Computed values

1. RbMnO₄ (rubidium permanganate) (Pnma), (001) facet, d_slab = 7.6 Å: r2SCAN meta-GGA surface energy per unit area 0.14 J/m2